Calculated properties

orthorhombic intermetallic NbNi5Pd3 (Imm2); DFT-r2SCAN; density: 10.19 g/cm³; mean distance to the nearest neighbour: 2.559 Å; lattice constant a: 3.600 Å; lattice constant b: 7.980 Å; lattice constant c: 8.008 Å; mean distance from the Ni site to its 12 nearest neighbours: 2.618 Å
rhombohedral sodium hexafluorotantalate (R-3m); DFT-HSE06; density: 3.913 g/cm³; mean distance to the nearest neighbour: 2.055 Å; lattice constant a: 5.501 Å; lattice constant c: 15.44 Å; mean distance from the Na site to its 12 nearest neighbours: 3.112 Å
triclinic CuS2C2O6Cl6 (P-1); r2SCAN+D3(BJ); density: 2.744 g/cm³; mean distance to the nearest neighbour: 1.623 Å; lattice constant a: 5.262 Å; lattice constant b: 5.466 Å; lattice constant c: 11.30 Å; mean distance from the Cl site to its first shell of neighbours: 1.747 Å
rhombohedral In2Al5P3Bi4 (R3m); DFT-r2SCAN; density: 5.417 g/cm³; mean distance to the nearest neighbour: 2.569 Å; lattice constant a: 4.297 Å; lattice constant c: 74.40 Å; mean distance from the Bi site to its 4 nearest neighbours: 2.730 Å
tetragonal intermetallic Ru8Cu (I4/mmm); DFT-PBEsol; density: 12.17 g/cm³; mean distance to the nearest neighbour: 2.614 Å; lattice constant a: 7.978 Å; lattice constant c: 3.738 Å; mean distance from the Ru site to its 12 nearest neighbours: 2.651 Å
orthorhombic intermetallic MnNi5Ga6 (Immm); DFT-PBEsol (remark: not the ground state); density: 8.859 g/cm³; mean distance to the nearest neighbour: 2.467 Å; lattice constant a: 4.001 Å; lattice constant b: 5.933 Å; lattice constant c: 12.11 Å; mean distance from the Ni site to its 8 nearest neighbours: 2.497 Å
Ti3TaCu3 (R3m); DFT-r2SCAN; density: 7.976 g/cm³; mean distance to the nearest neighbour: 2.649 Å; lattice constant a: 2.859 Å; lattice constant c: 45.45 Å; mean distance from the Ta site to its 12 nearest neighbours: 2.903 Å
monoclinic intermetallic RuPt2Al4 (C2/m); DFT-PBEsol; density: 9.282 g/cm³; mean distance to the nearest neighbour: 2.495 Å; lattice constant a: 13.27 Å; lattice constant b: 2.895 Å; lattice constant c: 6.316 Å; β of the conventional cell: 117.9 °
hexagonal sodium niobium vanadium sulfide Na2NbVS4 (P-6m2); DFT-PBEsol; density: 3.941 g/cm³; mean distance to the nearest neighbour: 2.516 Å; lattice constant a: 3.316 Å; lattice constant c: 14.07 Å; mean distance from the Na site to its 6 nearest neighbours: 2.787 Å
CuHgAlSe3 (Cm); DFT-HSE06; density: 6.035 g/cm³; mean distance to the nearest neighbour: 2.435 Å; lattice constant a: 13.55 Å; lattice constant b: 4.057 Å; lattice constant c: 5.861 Å; β of the conventional cell: 115.6 °
trigonal platinum silicide Pt2Si3 (P-3m1); DFT-PBEsol; density: 9.973 g/cm³; mean distance to the nearest neighbour: 2.469 Å; lattice constant a: 3.969 Å; lattice constant c: 5.792 Å; mean distance from the Si site to its first shell of neighbours: 2.761 Å
cubic yttrium chromium oxide Y3Cr5O12 (Ia-3d); DFT-r2SCAN; density: 5.031 g/cm³; mean distance to the nearest neighbour: 1.945 Å; lattice constant a: 12.38 Å; mean distance from the Cr site to its first shell of neighbours: 1.937 Å
Mg2NbN3 (C2/c); DFT-r2SCAN; density: 4.144 g/cm³; mean distance to the nearest neighbour: 2.007 Å; lattice constant a: 9.485 Å; lattice constant b: 6.153 Å; lattice constant c: 5.701 Å; β of the conventional cell: 117.8 °
rhombohedral In2CaGeO6 (R3), R3 order with 80% unlike pairs; DFT-r2SCAN; density: 6.080 g/cm³; mean distance to the nearest neighbour: 2.001 Å
trigonal titanium molybdenum carbide Ti3Mo3C4 (P3m1); DFT-PBEsol; density: 6.652 g/cm³; mean distance to the nearest neighbour: 2.079 Å; lattice constant a: 3.052 Å; lattice constant c: 14.83 Å; mean distance from the Mo site to its first shell of neighbours: 2.162 Å
trigonal Ac2SeTeBr2 (P-3m1); DFT-HSE06; density: 7.204 g/cm³; mean distance to the nearest neighbour: 3.215 Å; lattice constant a: 5.242 Å; lattice constant c: 7.948 Å; mean distance from the Br site to its 3 nearest neighbours: 3.031 Å